DFT results

Zn2SnO4 (P4122) with 12.5% of the Zn sites occupied by In (3.1×10²¹ cm⁻³), periodic array of neutral dopants, site beside 4 O, at the undoped r2SCAN lattice, site symmetry 2, no spin-orbit coupling / r²SCAN (remark: not checked against measurements; another form is close in energy, and other methods may prefer it) / free-electron count per dopant: 1
2H-stacked MoSe2 (P63/mmc) in which iodine substitutes for 2.08% of the selenium atoms (impurity density 6.7×10²⁰ cm⁻³), bulk layered crystal, periodic array of neutral dopants, at the undoped r2SCAN+rVV10 lattice, no spin-orbit coupling / r2SCAN on r2SCAN+rVV10 geometries (remark: not checked against measurements; one dopant per cell can't show mixed charge states) / free-electron count per dopant: 1